DFT results

Task: estimate the r2SCAN result for YCu2AlGe (space group I4mm, tetragonal).
Answer: heat of formation -0.51 eV/atom

Task: estimate the r2SCAN result for NaCl-type LaO.
Answer: heat of formation -3.06 eV/atom

Task: estimate the r2SCAN+rVV10 result for Ba4Bi6Se13 (space group P2_1/m, monoclinic).
Answer: heat of formation -1.16 eV/atom

Q: What does r2SCAN+U give for AgCuFeO4 (space group C2/m)?
A: The heat of formation is -0.79 eV/atom.

Q: What does r2SCAN+U+rVV10 give for FrBiMnCl6 (space group P312, trigonal)?
A: The heat of formation is -1.56 eV/atom.

Task: estimate the r2SCAN result for SrMg2Ag4Zn (space group R-3m).
Answer: heat of formation -0.14 eV/atom

Q: What does r2SCAN give for NaCe2Se4 (space group I-42d, tetragonal)?
A: The heat of formation is -1.91 eV/atom.

Q: What does r2SCAN+rVV10 give for C5H12N2O (space group C2/c)?
A: The heat of formation is -0.25 eV/atom.

Q: What does r2SCAN+U give for Cu2MnPaO6 (space group P1, triclinic)?
A: The heat of formation is -2.09 eV/atom.

Task: estimate the r2SCAN result for SrCa2Pd7B2 (space group R-3m, rhombohedral).
Answer: heat of formation -0.63 eV/atom

Q: What does r2SCAN+rVV10 give for C4H6N6O5 (space group P2_1, monoclinic)?
A: The heat of formation is -0.19 eV/atom.

Task: estimate the r2SCAN+rVV10 result for K3AlS3 (space group C2/m, monoclinic).
Answer: heat of formation -1.50 eV/atom

Task: estimate the r2SCAN result for NiSc6Se5 (space group C2/m).
Answer: heat of formation -1.62 eV/atom

Task: estimate the r2SCAN+U result for Cs2U3(HPO3)4(PO4)2 (space group C2/m, monoclinic).
Answer: heat of formation -2.55 eV/atom

Task: estimate the r2SCAN result for Sc5Al (space group Cm).
Answer: heat of formation -0.12 eV/atom

Task: estimate the r2SCAN+rVV10 result for RbMg4Bi2Sb (space group P4/mmm, tetragonal).
Answer: heat of formation -0.52 eV/atom

Q: What does r2SCAN give for Ag2MoO5 (space group C2/c, monoclinic)?
A: The heat of formation is -1.08 eV/atom.

Task: estimate the r2SCAN result for Nb (space group P6_3/mmc, hexagonal).
Answer: heat of formation 0.14 eV/atom

Task: estimate the r2SCAN+U+rVV10 result for Rb2CaCoCl6 (space group R-3m, rhombohedral).
Answer: heat of formation -2.06 eV/atom

Task: estimate the r2SCAN+rVV10 result for Rb2LiU2S6 (space group C2/m).
Answer: heat of formation -1.67 eV/atom

Q: What does r2SCAN give for NiRh4Ir2Pt2 (space group C2/m, monoclinic)?
A: The heat of formation is 0.00 eV/atom.

Task: estimate the r2SCAN+rVV10 result for K3Sr2UTe6 (space group C2/m, monoclinic).
Answer: heat of formation -1.46 eV/atom

Task: estimate the r2SCAN+rVV10 result for Tl2UTe2Br2 (space group P-1, triclinic).
Answer: heat of formation -0.88 eV/atom

Task: estimate the r2SCAN result for Ti2Ir3In (space group P4/mmm, tetragonal).
Answer: heat of formation -0.75 eV/atom